According to r²SCAN, an In atom (bonded to 5 O; to 6 O without the defect; 2.65 Å from the defect) at an O vacancy holding one H (charge -1; as H on metal; the missing O was bonded to 2 In and 1 Ga; nearest metals Ga at 1.7 Å, In at 2.6 Å, Ga at 3.2 Å, Zn at 3.3 Å and In at 3.5 Å) in low-density a-InGaZnO₄ (ρ = 4.75 g/cm³) (remark: not checked against measurements; a learned potential made the glass; it may ionize in a larger cell; metals trap two of the electrons, and in HSE06 such forms are almost never as stable as charge +1; without the cell's charged background, about 0.2 eV higher per unit of positive charge; with the core hole its sign may differ) has an initial-state In 1s core-level binding energy shift relative to the In average in the defect-free film of 0.09 eV and a defect-induced initial-state shift in the In 1s binding energy of the same atom of 0.27 eV.